DFT results

* bixbyite In2O3 (Ia-3), Te on O's site, net spin 0 μB at charge +4 and 1 μB at charge +3: HISS (remark: it has rearranged away from the named sites; one charge is never the lowest (negative U); the host also self-traps holes; such values missed their lab check) emission bandwidth at 0 K for hole capture by a center of charge +3 0.45 eV
* monoclinic ZrO2, N at an interstitial site, μ_tot(q = +5) = 0 μB, μ_tot(q = +4) = 1 μB, q = +5 in a metastable atomic configuration: HISS (remark: a lower electronic state was found; one charge is never the lowest (negative U); an unsure charge correction; such values missed their lab check) PL band width W(0 K) for electron capture by the +5 state 0.59 eV
* 3C-SiC (#216), N at an interstitial site, net magnetization 1 μB (q = +2), 0 μB (q = +1): r2SCAN meta-GGA (remark: the spin is unsure; a lower electronic state was found; such values missed their lab check) PL band width W(0 K) for electron capture by the +2 state 0.42 eV
* Mg1 O1, Rh dopant on a Mg site, net magnetization 0 μB (q = +1), 1 μB (q = 0): HSE06 hybrid DFT (remark: such values missed their lab check) PL band width W(0 K) for electron capture by the +1 state 0.83 eV, emission bandwidth at 0 K for hole capture by a center of charge 0 0.75 eV
* InGaZnO4 (P2/m), Hf on In's site next to a vacancy of Ga, with its cations ordered, on the In site with 6 O neighbours at a mean 2.19 Å, net spin 1 μB at charge +1 and 2 μB at charge 0, in a metastable form at charge +1: HISS (remark: may be a broken-symmetry spin state; one charge is never the lowest (negative U); such values missed their lab check) PL band width W(0 K) for electron capture by the +1 state 0.52 eV
* β-Ga2O3, S dopant on an O site adjacent to an O vacancy defect, O sites: CN = 3 to Ga, d_avg = 1.91 Å, and CN = 3 to Ga, d_avg = 1.87 Å, M = 1 μB (q = +1), 0 μB (q = 0), metastable at q = +1: HISS (remark: one charge is never the lowest (negative U); the host also self-traps holes; such values missed their lab check) emission bandwidth at 0 K for hole capture by a center of charge 0 0.49 eV
* beta-Si3N4, Al dopant on a Si site adjacent to a Si-on-N antisite, N site type: 3 × Si at mean 1.73 Å, spin polarization 1 μB at q = +3 and 0 μB at q = +2, metastable minimum used for q = +3: DD-r2SCAN (remark: it has rearranged away from the named sites; one charge is never the lowest (negative U); such values missed their lab check) PL band width W(0 K) for electron capture by the +3 state 0.64 eV
* alpha-Al2O3, Si dopant on an Al site adjacent to H at an interstitial site, μ_tot(q = +1) = 1 μB, μ_tot(q = 0) = 0 μB, q = 0 in a metastable atomic configuration: r2SCAN meta-GGA (remark: one charge is never the lowest (negative U); such values missed their lab check) PL band width W(0 K) for electron capture by the +1 state 0.82 eV, emission bandwidth at 0 K for hole capture by a center of charge 0 0.84 eV
* monoclinic HfO2 (P21/c), interstitial H next to interstitial O, net spin 1 μB at charge -2 and 0 μB at charge -3, in a metastable form at charge -2: HISS (remark: one charge is never the lowest (negative U); the pair isn't bound at some charges; such values missed their lab check) PL band width W(0 K) for electron capture by the -2 state 0.76 eV
* diamond (C), substitutional Li, net magnetization 3 μB (q = 0), 2 μB (q = -1): HISS (remark: the spin is unsure; a lower electronic state was found; such values missed their lab check) PL band width W(0 K) for electron capture by the 0 state 0.28 eV, emission bandwidth at 0 K for hole capture by a center of charge -1 0.17 eV
* rutile (TiO2), Ir dopant on a Ti site, net magnetization 2 μB (q = +1), 1 μB (q = 0): DD-r2SCAN (remark: depends on the cell's size; the host also self-traps holes; such values missed their lab check) emission bandwidth at 0 K for hole capture by a center of charge 0 0.45 eV
* Si, substitutional C adjacent to Cr at an interstitial site, μ_tot(q = +1) = 5 μB, μ_tot(q = 0) = 4 μB, q = 0 in a metastable atomic configuration: HSE06 hybrid DFT (remark: the pair isn't bound at some charges; a lower electronic state isn't ruled out; such values missed their lab check) emission bandwidth at 0 K for hole capture by a center of charge 0 0.13 eV
* Hf1 O4 Zr1 (#7), C dopant on an O site adjacent to H at an interstitial site, 2Hf+2Zr-coordinated O site (mean 2.19 Å), net spin polarization 1 μB in the -2 charge state and 0 μB in the -3 charge state, -2 state taken in its metastable configuration: HISS (remark: one charge is never the lowest (negative U); the host also self-traps holes; such values missed their lab check) emission bandwidth at 0 K for hole capture by a center of charge -3 0.51 eV
* cubic Y2O3 (#206), N dopant on an O site, net magnetization 1 μB (q = +2), 0 μB (q = +1): HSE06 hybrid DFT (remark: one charge is never the lowest (negative U); the spin is unsure; such values missed their lab check) PL band width W(0 K) for electron capture by the +2 state 0.58 eV
* Al1 N1, Re dopant on an Al site, net magnetization 2 μB (q = +2), 1 μB (q = +1): DD-r2SCAN (remark: such values missed their lab check) PL band width W(0 K) for electron capture by the +2 state 0.47 eV, emission bandwidth at 0 K for hole capture by a center of charge +1 0.47 eV
* Ga1 N1, As dopant on a N site adjacent to an As dopant on a N site, net magnetization 0 μB (q = +2), 1 μB (q = +1): r2SCAN meta-GGA (remark: such values missed their lab check) PL band width W(0 K) for electron capture by the +2 state 0.41 eV
* rutile SnO2 (P42/mnm), Mg on Sn's site, net spin 2 μB at charge 0 and 1 μB at charge -1: HISS (remark: such values missed their lab check) PL band width W(0 K) for electron capture by the 0 state 0.56 eV
* Hf1 O4 Si1 (#141), Ti dopant on a Hf site, net magnetization 0 μB (q = 0), 1 μB (q = -1): HSE06 hybrid DFT (remark: such values missed their lab check) PL band width W(0 K) for electron capture by the 0 state 0.59 eV, emission bandwidth at 0 K for hole capture by a center of charge -1 0.57 eV
* hexagonal La2O3, C dopant on a La site, net magnetization 1 μB (q = -4), 0 μB (q = -5): HISS (remark: the same atoms are lower as another defect; an unsure charge correction; the host also self-traps holes; such values missed their lab check) emission bandwidth at 0 K for hole capture by a center of charge -5 0.43 eV
* Ga1 P1, Ga self-interstitial, μ_tot(q = +2) = 1 μB, μ_tot(q = +1) = 0 μB, q = +1 in a metastable atomic configuration: DD-r2SCAN (remark: such values missed their lab check) PL band width W(0 K) for electron capture by the +2 state 0.14 eV, emission bandwidth at 0 K for hole capture by a center of charge +1 0.15 eV